DFT results

Calculations on a fluorine–carbon defect pair (F_i–C_Si) in Si-I (charge -1, Cs but nearly C2v symmetry, local vibrational mode: the highest of 3) with r2SCAN meta-GGA yield a harmonic isotope shift ν(¹³C) − ν(¹²C) for substitution of the defect C atom of -22.1 cm-1.